Computed values

RuNiCu2 (P4/mmm, no. 123), at 6 GPa by PBE → density 10.04 g/cm3, mean NN distance 2.508 Å, mean Cu-site bond distance (CN = 14) 2.701 Å
TiTaWAl9 (Fmm2, no. 42) by PBE → density 5.818 g/cm3, mean NN distance 2.696 Å, a 5.420 Å, unit-cell parameter b 8.492 Å, unit-cell parameter c 16.26 Å, mean W-site bond distance (CN = 12) 2.810 Å
HfZr2N3 (C2/c) by PBEsol → density 9.573 g/cm3, mean NN distance 2.248 Å, a 5.556 Å, unit-cell parameter b 9.621 Å, unit-cell parameter c 5.548 Å, interaxial angle β in the conventional cell 109.5 degrees
FeAl (Pm-3m) by PBE → density 5.795 g/cm3, mean NN distance 2.489 Å, a 2.874 Å, mean Fe-site bond distance (CN = 8) 2.489 Å [experiment: density = 5.5 g/cm³ (B2), a = 2.909 Å (CsCl type)]
Hg6S2Se3Te (P3m1) by r²SCAN → density 7.671 g/cm3, mean NN distance 2.640 Å, a 4.362 Å, unit-cell parameter c 21.44 Å, mean Hg-site bond distance (CN = 4) 2.677 Å
LiMg2Pd (Fm-3m, no. 225) by r²SCAN → density 4.039 g/cm3, mean NN distance 2.786 Å, a 6.434 Å, mean Pd-site bond distance (CN = 8) 2.786 Å
BaPO3 (I4/mmm, no. 139) by PBEsol → density 5.517 g/cm3, mean NN distance 1.903 Å, a 5.868 Å, unit-cell parameter c 7.562 Å, mean P-site bond distance (CN = 6) 2.013 Å
W3SnS4Se4 (Pmm2) by PBE+D3(BJ) → density 7.684 g/cm3, mean NN distance 2.476 Å, a 3.252 Å, unit-cell parameter b 12.41 Å, unit-cell parameter c 5.967 Å, mean W-site bond distance (CN = 6) 2.484 Å
RbNaO8I2 (R3m, no. 160) by PBE+D3(BJ) → density 2.320 g/cm3, mean NN distance 1.919 Å, a 6.961 Å, unit-cell parameter c 25.08 Å, mean I-site bond distance (CN = 4) 1.798 Å
NaYGe2O6 (P4/mmm, no. 123) by PBEsol → density 5.646 g/cm3, mean NN distance 2.004 Å, a 3.716 Å, unit-cell parameter c 7.521 Å, mean Ge-site bond distance (CN = 6) 1.877 Å
Ga3Al2N3Bi2 (R3m) by PBEsol → density 6.970 g/cm3, mean NN distance 2.102 Å, a 3.186 Å, unit-cell parameter c 58.78 Å, mean N-site bond distance (CN = 4) 1.947 Å
KCdLuH6 (P3m1, no. 156) by PBEsol → density 5.783 g/cm3, mean NN distance 2.043 Å, a 5.321 Å, unit-cell parameter c 3.894 Å, mean Cd-site bond distance (CN = 6) 1.985 Å